DFT results

tetragonal CdSiAs<sub>2</sub> (cadmium silicon arsenide) (space group P-4m2, tetragonal), neutral V<sub>As</sub>, 32-atom cell, chemical potentials of the pure elements by r2SCAN => ΔE<sub>f</sub> 1.22 eV
MgPtTe (space group F-43m), neutral Mg vacancy, 24-atom cell by PBEsol => electronic density of states near the Fermi level (within about 0.4 eV) 0.190 states/eV per atom
cubic Sc<sub>4</sub>Rh<sub>7</sub>Ge<sub>6</sub> (space group Im-3m, cubic), Hf<sub>Sc</sub>, site fraction 1/8 by r2SCAN => electronic density of states near the Fermi level (within about 0.4 eV) 0.399 states/eV per atom
CaF2-type platinum dialuminide, Ga<sub>Pt</sub>, site fraction 1/16 by r2SCAN => cell length a 5.911 Å, average distance from the dopant site to its 8 nearest neighbors 2.630 Å, relative change in volume per atom 0.341 %
triclinic AsNbO<sub>4</sub> (space group P-1, triclinic), Sn<sub>As</sub>, site fraction 1/6 by r2SCAN+rVV10 (remark: doubtful) => maximum local spin moment 0.136 μB
tetragonal YScIn<sub>2</sub>N<sub>4</sub> (space group I-4m2, tetragonal), (100) slab, 11.8 Å thick by HSE06 => EA 2.54 eV
trigonal Ta<sub>3</sub>Nb<sub>4</sub>N<sub>7</sub> (space group P3m1, trigonal) by LDA => formation energy per atom -1.58 eV atom⁻¹
HfZr3N4O2 (space group Amm2) by MACE-MPA-0 (machine-learned potential) => mean atomic volume 18.0 Å³/atom
tetragonal CuO (cupric oxide) (space group P4<sub>2</sub>/mmc, tetragonal), Mn<sub>Cu</sub>, site fraction 1/16 by PBEsol (remark: doubtful: the cells may be in different spin or electronic states, so their differences needn't come from the stated change) => electronic density of states near the Fermi level (within about 0.4 eV) 0.572 states/eV per atom
monoclinic TiSn<sub>2</sub>S<sub>2</sub>Te<sub>2</sub>Se<sub>2</sub> (space group C2/m, monoclinic) by rev-vdW-DF2 => formation energy per atom -0.51 eV atom⁻¹
triclinic In<sub>6</sub>GaNAs<sub>6</sub> (space group P1, triclinic) by HSE06 => computed HOMO-LUMO gap 0.028 eV
trigonal ordered In<sub>0.625</sub>Ga<sub>0.375</sub>Se (space group P3m1, trigonal), Al<sub>In</sub> (site 5 of 5), site fraction 1/15 by r2SCAN+D3(BJ) => cell length a 3.905 Å, cell length c 33.22 Å, average distance from the dopant site to its 4 nearest neighbors 2.486 Å, relative change in volume per atom -0.669 %
monoclinic Hf<sub>2</sub>Zr<sub>2</sub>Co<sub>2</sub>In<sub>5</sub> (space group P2/m, monoclinic), neutral In<sub>Hf</sub>, 33 atoms/cell by PBEsol => electronic density of states near the Fermi level (within about 0.4 eV) 0.534 states/eV per atom
hexagonal AuRhO<sub>2</sub> (space group P6<sub>3</sub>/mmc, hexagonal), (10-10) slab, 13.3 Å thick by HISS+SOC => computed minimum direct energy gap 1.738 eV
rhombohedral Ba<sub>2</sub>AuCu (space group R3m, rhombohedral), (11-20) slab, 11.4 Å thick by HSE06 => computed band gap 0.00 eV
BiAlO<sub>3</sub>, (100) slab, ~8 Å thick, indexed on the ordered crystal's axes, outermost Bi replaced by Sc by HSE06 => IP 6.63 eV
rhombohedral CaCu<sub>2</sub>Al (space group R3m, rhombohedral), (11-20) slab, 6.3 Å thick by HSE06 => electronic density of states near the Fermi level (within about 0.2 eV) 0.367 states/eV per atom
monoclinic Cd<sub>2</sub>Sn<sub>2</sub>PAs<sub>3</sub> (space group C2, monoclinic) by r2SCAN => avg. distance from Sn to its 4 NNs 2.599 Å
tetragonal MgAuSb (space group I-4m2, tetragonal), at a (001) biaxial strain of -2% by PBEsol => cell length a 4.470 Å, cell length c 6.621 Å
monoclinic ordered BiSe<sub>0.75</sub>S<sub>1.25</sub> (space group Cm, monoclinic) by HSE06+D3 => mixing enthalpy with respect to C2/m BiSe<sub>2</sub> and C2/m BiS<sub>2</sub> 10.28 meV atom⁻¹
tetragonal CaPdCuGa<sub>2</sub> (space group I-4m2, tetragonal), (100) slab, 8.5 Å thick by r2SCAN => mean nearest-neighbor separation 2.560 Å, film thickness measured between the outermost atomic centers 6.853 Å, minimum atomic pair distance r<sub>min</sub> 2.440 Å
tetragonal Sr<sub>2</sub>MgIr<sub>3</sub>Sb<sub>4</sub> (space group P-4m2, tetragonal), neutral Sb<sub>Ir</sub> (4-fold site), 30-atom cell, chemical potentials of the pure elements by r2SCAN => ΔE<sub>f</sub> 0.25 eV
tetragonal CaYPt<sub>2</sub> (space group P4/mmm, tetragonal), neutral Ca<sub>Y</sub>, 32-atom cell, chemical potentials of the pure elements by PET-MAD-S 1.6 (machine-learned potential) => ΔE<sub>f</sub> 0.78 eV
Ta5W (space group P4/mmm), (110) surface, 9.2 Å film by r2SCAN => mean nearest-neighbor separation 2.726 Å, film thickness measured between the outermost atomic centers 6.762 Å, minimum atomic pair distance r<sub>min</sub> 2.684 Å
cubic Ba<sub>2</sub>Ir<sub>3</sub>O<sub>9</sub> (space group I23, cubic), H<sub>O</sub> (site 2 of 2), site fraction 1/18 by r2SCAN => electronic density of states near the Fermi level (within about 0.4 eV) 0.465 states/eV per atom
triclinic In<sub>2</sub>CrMnO<sub>6</sub> (space group P1, triclinic) by r2SCAN+rVV10 => maximum local spin moment 3.500 μB
tetragonal CuCd<sub>2</sub>InS<sub>4</sub> (space group I-42m, tetragonal), (100) slab, 14.1 Å thick by PBEsol => EA 4.25 eV
triclinic Sn<sub>2</sub>Pb<sub>19</sub>S<sub>15</sub>Se<sub>6</sub> (space group P1, triclinic), small pair separation by PBEsol (remark: doubtful: the reference from which the result counts may be unsound) => E<sub>int</sub> of the pair (< 0 for attraction) -0.025 eV
HgZnTe2 (space group P1), neutral Te vacancy (site 6 of 6), 24-atom cell, from the pure elements by HSE06 (remark: doubtful: it includes the strain energy of another functional's geometry) => ΔE<sub>f</sub> 1.51 eV
orthorhombic Sc<sub>4</sub>Ga<sub>3</sub>Si (space group Pmm2, orthorhombic), Ge<sub>Si</sub>, site fraction 1/4 by r2SCAN => cell length a 3.815 Å, lattice parameter b 4.045 Å, cell length c 10.12 Å, average distance from the dopant site to its 9 nearest neighbors 2.812 Å, relative change in volume per atom 0.286 %
Cs3CuF6 (space group P-1), neutral F vacancy (site 3 of 3), 30-atom cell by r2SCAN => computed largest spacing between adjacent energy levels near the Fermi level 2.546 eV, computed HOMO-LUMO gap 0.221 eV
hexagonal TiRhP (space group P-62m, hexagonal), (10-10) slab, 16.2 Å thick by PBEsol => electronic density of states near the Fermi level (within about 0.2 eV) 0.861 states/eV per atom